Compound  Theory  Remark  Highest phonon wavenumber at q = 0 (without LO–TO splitting) [1/cm]
Cu3Au-type Ag3Au  DFT (PBEsol)  without LO-TO splitting  173